Calculated properties

PbC4O4 [I41/amd], neutral C vacancy (3-fold site), 36-atom cell, from the pure elements by DFT (PBEsol) => defect formation enthalpy ΔH_f 1.70 eV
Ti4InN2S [No. 187], neutral V_Ti (site 2 of 2), pure-element reservoirs, 32-atom supercell by AM05 (remark: doubtful: it includes the strain energy of another functional's geometry) => defect formation enthalpy ΔH_f 3.18 eV
BaHAt [No. 129], neutral V_H, pure-element reservoirs, 24-atom supercell by r2SCAN+rVV10 (remark: doubtful: it includes the strain energy of another functional's geometry) => defect formation enthalpy ΔH_f 1.21 eV
MgVGe [No. 129], neutral v_V, pure-element reservoirs, 24-atom supercell by DFT (PBEsol) => defect formation enthalpy ΔH_f 2.01 eV
AgZn4 [No. 139], neutral V_Ag, 25-site supercell, μ_Ag at the Ag-rich limit by hybrid DFT (HSE06) (remark: doubtful: it includes the strain energy of another functional's geometry) => defect formation enthalpy ΔH_f 0.35 eV
Fe2CoAl4 [No. 139], neutral V_Co, pure-element reservoirs, 28-atom supercell by DFT (r2SCAN) => defect formation enthalpy ΔH_f 1.07 eV
SrLaAgS2Te [No. 63], neutral Te_S, pure-element reservoirs, 36-atom supercell by PET-MAD-S 1.6 (machine-learned potential) => defect formation enthalpy ΔH_f 0.84 eV
Zn2Cr3GaSe8 [R-3m], neutral Zn vacancy, 28-atom cell, from the pure elements by MACE-MPA-0 (machine-learned potential) (remark: not the ground state) => defect formation enthalpy ΔH_f 1.38 eV
SrIr2B2 [Fddd], neutral Ir vacancy, 30-atom cell, from the pure elements by optB86b-vdW (remark: doubtful: it includes the strain energy of another functional's geometry) => defect formation enthalpy ΔH_f 3.00 eV
La2NiCuSi4 [No. 38], neutral Si_Ni, pure-element reservoirs, 32-atom supercell by DFT (PBEsol) => defect formation enthalpy ΔH_f 1.40 eV
ScGeSbSe4 [R3m], neutral Se vacancy (next to 3 Ge), 28-atom cell, from the pure elements by DFT (r2SCAN) (remark: doubtful: it includes the strain energy of another functional's geometry) => defect formation enthalpy ΔH_f 2.66 eV
Zr6BI12 [No. 148], neutral V_Zr, pure-element reservoirs, 38-atom supercell by BEEF-vdW (remark: doubtful: it includes the strain energy of another functional's geometry) => defect formation enthalpy ΔH_f 2.73 eV
BaCuSn [No. 194], neutral V_Sn, pure-element reservoirs, 24-atom supercell by WC (remark: doubtful: it includes the strain energy of another functional's geometry) => defect formation enthalpy ΔH_f 2.31 eV
MgPt2Ga [No. 194], neutral C_i, pure-element reservoirs, 32-atom supercell by DFT (r2SCAN) => defect formation enthalpy ΔH_f 2.66 eV
Sc6CoTe2 [No. 189], neutral Co_i, pure-element reservoirs, 27-atom supercell by hybrid DFT (HSE06) (remark: doubtful: it includes the strain energy of another functional's geometry) => defect formation enthalpy ΔH_f 0.50 eV
Ti2NbRu6Al3 [No. 164], neutral Al_Ti, pure-element reservoirs, 36-atom supercell by DFT (PBEsol) => defect formation enthalpy ΔH_f 0.55 eV